Within SCAN, HfTiNi2Si2 (space group Amm2) is found to have a density of states within about 0.2 eV of the Fermi energy of 0.522 states/eV per atom.

Within r2SCAN, Hf4N5 (space group C2/m) is found to have a density of states within about 0.2 eV of the Fermi energy of 0.171 states/eV per atom.

orthorhombic Al1 As1 Bi1 Ga1 (space group Pmn2_1, no. 31) was studied in rev-vdW-DF2, where its density of states within about 0.2 eV of the Fermi energy equals 0.040 states/eV per atom.

Within PBEsol, monoclinic C3 Nb1 Ti2 W1 (space group Cm, no. 8) is found to have a density of states within about 0.2 eV of the Fermi energy of 0.385 states/eV per atom.

trigonal C2 Pb2 Ta3 Ti1 (space group P3m1, no. 156) was studied in PBEsol, where its density of states within about 0.2 eV of the Fermi energy equals 0.438 states/eV per atom, its G_VRH equals 79.84 GPa, its E_Hill equals 205.2 GPa, its c11 equals 272.0 GPa, its c12 equals 103.7 GPa and its c13 equals 109.1 GPa.

hexagonal Al6 Co1 Ge2 (space group P-6, no. 174) (-1.5% [11-20] uniaxial strain) was studied in PBEsol, where its density of states within about 0.2 eV of the Fermi energy equals 0.332 states/eV per atom, its E_strain equals 0.856 meV per atom and its longitudinal stress in uniaxial tension (+) or compression (−) equals -1.116 GPa.

Within mBEEF, tetragonal Ga3 Pt4 Sr2 Ti1 (space group P-4m2, no. 115) is found to have a density of states within about 0.2 eV of the Fermi energy of 0.636 states/eV per atom.

Within LDA, Ag2CuIn2 (space group C2/m) (-1.5% biaxial strain in the (010) plane) is found to have a density of states within about 0.2 eV of the Fermi energy of 0.266 states/eV per atom, an E_strain of 3.857 meV per atom and an average in-plane normal stress (+ tensile, − compressive) of -2.358 GPa.

Within PBEsol, tetragonal Ca2 Rh1 (space group I4/mmm, no. 139) is found to have a density of states within about 0.2 eV of the Fermi energy of 0.544 states/eV per atom, a G_VRH of 16.63 GPa, an E_Hill of 42.65 GPa, a relative energy vs. the Fm-3m polymorph of -88.64 meV per atom, a Poisson's ratio (Voigt–Reuss–Hill average) of 0.282 and a longitudinal wave velocity of the polycrystalline aggregate of 3.747 km/s.

tetragonal Pd1 Ru2 Si2 (space group P4/mbm, no. 127) was studied in rMS-RPBEl, where its density of states within about 0.2 eV of the Fermi energy equals 0.578 states/eV per atom.

When Fe1 Pt1 (chemically ordered) is measured, the ordered moment is 2.8 μB (for Fe, neutron diffraction). cubic Fe1 Pt1 (space group Pm-3m, no. 221) was studied in r2SCAN (remark: not the ground state), where its density of states within about 0.2 eV of the Fermi energy equals 1.108 states/eV per atom, its average Fermi velocity equals 3.708 10⁵ m/s, its degree of spin polarisation around E_F equals -72.59 %, its largest on-site spin moment equals 3.290 μB and its relative energy vs. the P4/mmm polymorph equals 158.7 meV per atom.

Within HSE12s, orthorhombic Ge3 Y1 (space group Cmcm, no. 63) (ε_biax = +2% in the (100) plane, all other strains zero) is found to have a density of states within about 0.2 eV of the Fermi energy of 0.309 states/eV per atom.